DFT results

According to r²SCAN+rVV10, HfO2:Ce (Pca2₁, Ce on 12.5% of cation sites) (polar-phase (001) in-plane lattice, ε_∥ = 0%, this phase in its lowest-energy epitaxial orientation, single quasirandom Hf28Ce4O64 supercell) has an average QTAIM atomic charge of Ce of 2.41 e, an average QTAIM atomic charge of Hf of 2.73 e and an average QTAIM atomic charge of O of -1.34 e.